DFT results

Q: What does r2SCAN+rVV10 give for the band of the Si-O stretch of OH bonded to Si (mixed with the motion of the slab's own bonds; the 2nd highest in wavenumber of 3 such; one mode per cell) at the reacting site after the step O-H* + Si(nPr)(OMe)3 → O-Si(nPr)(OMe)2* + MeOH on α-cristobalite SiO$_2$(101) slab bearing 4.9 single silanols (≡Si-OH) per square nanometer of surface (simulation cell of 1.6 nm²) (remark: the product may have lower forms)?
A: The mean length of the stretching bonds is 1.618 Å, the Cartesian force constant between the bond's two atoms (along the bond) is 27.5 eV/Å² and the share of the named motion in the band is 71 %.

Task: estimate the r2SCAN+rVV10 result for the band of the antisymmetric Si-O stretch of O bonded to two Si (one mode per cell) at the reacting site after the step O-H* + SiMe3(NMe2) → O-SiMe3* + HNMe2 on OH/H-terminated Si(100)-(2×1) (one of each per dimer, all OH on the same side of the dimer row) (simulation cell of 1.2 nm²) (remark: the product may have lower forms).
Answer: mean length of the stretching bonds 1.649 Å and Cartesian force constant between the bond's two atoms (along the bond) 23.1 eV/Å²